First-principles data

The (110) surface of TiWGe2Si2 in F222 (4.1 Å film) was studied in GGA-PBEsol, where its average nearest-neighbor distance ⟨dNN⟩ equals 2.448 Å, its slab thickness d between the centres of the outermost atoms equals 3.324 Å and its shortest interatomic contact equals 2.336 Å.
Sc2GaAlN4 in Cm was studied in r²SCAN, where its bulk modulus K equals 218 GPa.